Simulation summary

With r²SCAN, we obtain for Cs2Hg3Te2O10 (P-1) a formation energy of -1.00 eV per atom. With GGA-PBE, we obtain for 1T'-tantalum(IV) telluride a formation energy of -0.36 eV per atom. Calculations on Li5PtO6 (C2/m) with r²SCAN yield a formation energy of -1.48 eV per atom. With r²SCAN+U+rVV10, we obtain for Tl2CoI4 (P21/m) a formation energy of -0.53 eV per atom.